Simulation summary

Compound	Symmetry	Case	Method	Remark	Result
Mo$_{6}$Ti$_{7}$	No. 166	biaxially strained by +1.5% in the (0001) plane	DFT (LDA)	-	N(E) within ~0.4 eV of E$_{F}$ 1.158 states/eV per atom
NiAu$_{5}$Sb	No. 123	lattice parameters set to Au$_{5}$NiAs values	DFT-r2SCAN	doubtful	S-wave velocity of the polycrystalline material 1.429 km s⁻¹; Debye temperature from elastic constants 184.9 K
InPtTi	No. 189	-	DFT-PBEsol	-	magnetization M 0.10 Bohr magnetons per atom
OsBaF$_{6}$	No. 166	-	DFT-r2SCAN	-	V/N 14.8 A^3/atom